{"formula": "NiC2N4H2", "sg": "Pnnm", "xc": "DFT-r2SCAN", "hole effective mass along the c axis [m0]": 0.93, "hole mass along the b-axis [m0]": 3.3, "hole effective mass along a [m0]": 6.5}